Rb2EuP4O12 (I-4, No. 82) by DFT (r2SCAN) → electrons per atom (filled shells, P 3p) 0.8, band centre from the valence band top (filled shells, P 3p) -9.20 eV, electrons per atom (filled shells, O 2p) 4.6, band centre from the valence band top (filled shells, O 2p) -7.56 eV
FeNi6Rh (P-6m2, No. 187) by DFT (r2SCAN) → electrons per atom (filled shells, Fe 3d) 6.6, band centre from the Fermi level (filled shells, Fe 3d) -3.78 eV, electrons per atom (filled shells, Ni 3d) 8.8, band centre from the Fermi level (filled shells, Ni 3d) -2.46 eV, electrons per atom (filled shells, Rh 4d) 8.3, band centre from the Fermi level (filled shells, Rh 4d) -3.48 eV
ZnAl2VO6 (C2/c) by r2SCAN+U → electrons per atom (filled shells, O 2p) 5.1, band centre from the valence band top (filled shells, O 2p) -3.99 eV
Sc4RhIn12 (Im-3m, No. 229) by DFT (r2SCAN) → electrons per atom (filled shells, Sc 3d) 1.9, band centre from the Fermi level (filled shells, Sc 3d) -1.63 eV, electrons per atom (filled shells, Rh 4d) 8.5, band centre from the Fermi level (filled shells, Rh 4d) -2.60 eV, electrons per atom (filled shells, In 5s) 1.1, band centre from the Fermi level (filled shells, In 5s) -5.74 eV